Computed values

According to HSE06, Al2As2BiIn (P3m1) has a computed Eg (direct) of 0.230 eV.